Within DFT-PBEsol, Al3GaS2Se4 (Cm) is found to have a v_L (polycrystal) of 3.658 km s⁻¹, an aggregate shear-wave velocity V_S of 1.931 km s⁻¹ and a Debye temperature from elastic constants of 214.5 K.
Within BEEF-vdW, cubic Ti₃Cu (No. 223) is found to have a v_L (polycrystal) of 5.825 km s⁻¹, an aggregate shear-wave velocity V_S of 3.040 km s⁻¹ and a Debye temperature from elastic constants of 404.6 K.
orthorhombic Cs₂KRbSeS (No. 24) was studied in DFT-PBEsol, where its v_L (polycrystal) equals 2.641 km s⁻¹, its aggregate shear-wave velocity V_S equals 1.300 km s⁻¹ and its Debye temperature from elastic constants equals 125.4 K.
cubic NbIrPb (No. 216) was studied in MACE-MPA-0 (machine-learned potential), where its v_L (polycrystal) equals 4.289 km s⁻¹, its aggregate shear-wave velocity V_S equals 2.099 km s⁻¹ and its Debye temperature from elastic constants equals 253.0 K.
orthorhombic HfTiGe (No. 46) was studied in HSE12s, where its v_L (polycrystal) equals 5.437 km s⁻¹, its aggregate shear-wave velocity V_S equals 3.246 km s⁻¹ and its Debye temperature from elastic constants equals 410.3 K.
triclinic Ir₂SnGeTe₈ (No. 2) was studied in DFT-PBEsol, where its v_L (polycrystal) equals 3.186 km s⁻¹, its aggregate shear-wave velocity V_S equals 1.672 km s⁻¹ and its Debye temperature from elastic constants equals 187.5 K.
tetragonal Ti₆FeRuRh₄ (No. 139) was studied in DFT-PBEsol, where its v_L (polycrystal) equals 6.020 km s⁻¹, its aggregate shear-wave velocity V_S equals 2.878 km s⁻¹ and its Debye temperature from elastic constants equals 399.1 K.
orthorhombic NbCuNi₆ (No. 65) was studied in DFT-PBEsol, where its v_L (polycrystal) equals 5.938 km s⁻¹, its aggregate shear-wave velocity V_S equals 2.952 km s⁻¹ and its Debye temperature from elastic constants equals 439.8 K.
orthorhombic ordered Hf₀.₇₅Ti₀.₂₅Ir (No. 44) was studied in DFT-PBEsol, where its v_L (polycrystal) equals 4.155 km s⁻¹, its aggregate shear-wave velocity V_S equals 1.835 km s⁻¹ and its Debye temperature from elastic constants equals 242.5 K.
Within DFT-HSE06, monoclinic Ti₆Al₃CN₂ (No. 8) is found to have a v_L (polycrystal) of 8.852 km s⁻¹, an aggregate shear-wave velocity V_S of 5.504 km s⁻¹ and a Debye temperature from elastic constants of 764.7 K.
orthorhombic MgRh₃B (No. 38) was studied in DFT-PBEsol, where its v_L (polycrystal) equals 5.703 km s⁻¹, its aggregate shear-wave velocity V_S equals 2.747 km s⁻¹ and its Debye temperature from elastic constants equals 390.7 K.
Within DFT-PBEsol, orthorhombic ScHf₃Ti₂ (No. 38) is found to have a v_L (polycrystal) of 4.353 km s⁻¹, an aggregate shear-wave velocity V_S of 2.438 km s⁻¹ and a Debye temperature from elastic constants of 297.0 K.
In3BP3Sb (Amm2) was studied in DFT-HSE06, where its v_L (polycrystal) equals 5.034 km s⁻¹, its aggregate shear-wave velocity V_S equals 2.859 km s⁻¹ and its Debye temperature from elastic constants equals 329.9 K.
tetragonal Li₂YLuS₄ (No. 119) was studied in DFT-PBEsol, where its v_L (polycrystal) equals 5.138 km s⁻¹, its aggregate shear-wave velocity V_S equals 3.058 km s⁻¹ and its Debye temperature from elastic constants equals 375.7 K.
Sr3CaAu2Sb2 (P-4m2) was studied in SOGGA, where its v_L (polycrystal) equals 3.411 km s⁻¹, its aggregate shear-wave velocity V_S equals 1.954 km s⁻¹ and its Debye temperature from elastic constants equals 212.8 K.
Within PET-OMAD-S (machine-learned potential), A15 Nb₃Bi is found to have a v_L (polycrystal) of 4.772 km s⁻¹, an aggregate shear-wave velocity V_S of 2.450 km s⁻¹ and a Debye temperature from elastic constants of 307.6 K.